Computed values

Bi1 Ir1 O8 Sc2 (Cmmm), neutral Ir antisite on the Sc site, 24-site supercell, all Δμ = 0 relative to the elemental phases
functional: r²SCAN+rVV10
remark: not the ground state
energy of formation: 7.71 eV

silver(I) arsenate (P-1), neutral As self-interstitial, 32-site supercell, all Δμ = 0 relative to the elemental phases
functional: HSE06
remark: doubtful: it includes the strain energy of another functional's geometry
energy of formation: 2.69 eV

K2 O3 Pb2 (I2₁3), neutral O self-interstitial, 28-site supercell, all Δμ = 0 relative to the elemental phases
functional: r²SCAN+rVV10
energy of formation: -0.20 eV

Nb2 Ni3 Si1 (R-3m), neutral Si antisite on the Ni site, 24-site supercell, all Δμ = 0 relative to the elemental phases
functional: AM05
remark: doubtful: it includes the strain energy of another functional's geometry
energy of formation: -1.45 eV

Au5 In8 Sb2 (Cm), neutral In vacancy defect (site 3 of 8), 45-site supercell, all Δμ = 0 relative to the elemental phases
functional: PBEsol
energy of formation: 0.57 eV

Au3 Ba2 Ge1 Zn4 (P-4m2), neutral Au self-interstitial, 30-site supercell, all Δμ = 0 relative to the elemental phases
functional: rev-vdW-DF2
remark: doubtful: it includes the strain energy of another functional's geometry
energy of formation: 1.27 eV

Co1 Ti3 (Cmcm), neutral O interstitial, supercell size: 24 atoms, chemical potential limit: Co-rich
functional: PBEsol
energy of formation: -3.59 eV

Ni1 Pd2 Sc3 Sn3 (P-62m), neutral Sc self-interstitial, 27-site supercell, all Δμ = 0 relative to the elemental phases
functional: BEEF-vdW
remark: doubtful: it includes the strain energy of another functional's geometry
energy of formation: 3.66 eV

Al1 Ga2 In3 Sb6 (P2), neutral O interstitial, 24-site supercell, all Δμ = 0 relative to the elemental phases
functional: PBEsol
energy of formation: -2.13 eV

Al3 Mo1 Ru4 (P4/mmm), neutral Al antisite on the Ru site, 32-site supercell, all Δμ = 0 relative to the elemental phases
functional: r²SCAN+D3(BJ)
energy of formation: 0.91 eV

As3 Yb4 (I-43d), neutral N interstitial, supercell size: 28 atoms, chemical potential limit: As-rich
functional: PBEsol
energy of formation: 1.45 eV

Ni1 Sn5 Y3 (P31m), neutral Sn vacancy defect (9-fold site), 27-site supercell, all Δμ = 0 relative to the elemental phases
functional: PBEsol
energy of formation: 0.79 eV

Au6 Pd7 Sn3 (P4/mmm), neutral Sn antisite on the Au site (site 3 of 3), 32-site supercell, all Δμ = 0 relative to the elemental phases
functional: MACE-MPA-0 (machine-learned potential)
energy of formation: -0.05 eV

lithium monoarsenide (P2₁/c), neutral As vacancy defect (site 1 of 2), supercell size: 32 atoms, chemical potential limit: Li-rich
functional: LDA
remark: doubtful: it includes the strain energy of another functional's geometry
energy of formation: 0.23 eV

P1 Ru1 Y1 (P-62m), neutral P vacancy defect (next to 3 Ru and 6 Y), 27-site supercell, all Δμ = 0 relative to the elemental phases
functional: r²SCAN
energy of formation: 4.52 eV

IrAgCu6 (P4/mmm), neutral Ag vacancy, 32-atom cell, from the pure elements
functional: r²SCAN+SOC
remark: doubtful: it includes the strain energy of another functional's geometry
energy of formation: 1.39 eV